DD-RSH-CAM gives a neutral Te vacancy in CsAuTe2Se (C2/c) (40-atom cell) a calculated widest gap near the Fermi level of 1.520 eV and a calculated gap between filled and empty levels of 1.520 eV. revPBE0 gives lead replacing gallium (site 2 of 4) in Ga4In2P5As (P3m1, #156) (x_Pb = 25%) a calculated widest gap near the Fermi level of 0.498 eV and a calculated gap between filled and empty levels of 0.000 eV. HSE06 gives Ga2In6As5Sb3 (Cm, #8) a calculated widest gap near the Fermi level of 0.278 eV and a calculated gap between filled and empty levels of 0.278 eV. HSE06 gives a neutral missing palladium atom in Pd3CaS4 (Pm-3n, #223) (cell size N_atoms = 32) a calculated widest gap near the Fermi level of 0.358 eV and a calculated gap between filled and empty levels of 0.000 eV. HSE06 gives a neutral missing selenium atom (next to 3 Cd and 1 Hg) in HgCdSSe (Cm, #8) (cell size N_atoms = 32) a calculated widest gap near the Fermi level of 1.427 eV and a calculated gap between filled and empty levels of 1.427 eV. PBEsol+D3(BJ) predicts that a neutral missing cadmium atom (site 1 of 2) in BiAlCd2O6 (R3, #146) (cell size N_atoms = 40) has a calculated widest gap near the Fermi level of 0.779 eV and a calculated gap between filled and empty levels of 0.000 eV. HSE06 predicts that the neutral lithium self-interstitial in LiRbBr2 (Immm, #71) (cell size N_atoms = 40) has a calculated widest gap near the Fermi level of 5.323 eV and a calculated gap between filled and empty levels of 0.000 eV. PBEsol gives a neutral missing platinum atom in Li2PtF6 (lithium hexafluoroplatinate(IV)) (P42/mnm, #136) (cell size N_atoms = 36) (remark: doubtful: the cell, or its vacuum, may be too small for this result) a calculated widest gap near the Fermi level of 1.256 eV. r2SCAN+rVV10 predicts that neutral antisite silver on the copper sublattice in VCu2AgSe4 (P-42m, #111) (cell size N_atoms = 32) has a calculated widest gap near the Fermi level of 0.829 eV and a calculated gap between filled and empty levels of 0.829 eV. HISS gives sulfur replacing tellurium (site 2 of 4) in Mo2WSe2Te4 (P3m1, #156) (substitution level 1/28) a calculated widest gap near the Fermi level of 0.946 eV and a calculated gap between filled and empty levels of 0.946 eV. HSE06 gives ruthenium replacing rhodium (site 2 of 2) in Rh2SrP2 (P3221, #154) (substitution level 1/12) a calculated widest gap near the Fermi level of 0.434 eV and a calculated gap between filled and empty levels of 0.000 eV. PBEsol predicts that a neutral Cd vacancy (next to 3 S and 1 Se) in Cd5ZnS4Se2 (Pmm2) (24-atom cell) (remark: doubtful: the moment doesn't fit the electron count, so bands are partly filled on this k-mesh) has a calculated widest gap near the Fermi level of 0.909 eV and a calculated gap between filled and empty levels of 0.000 eV.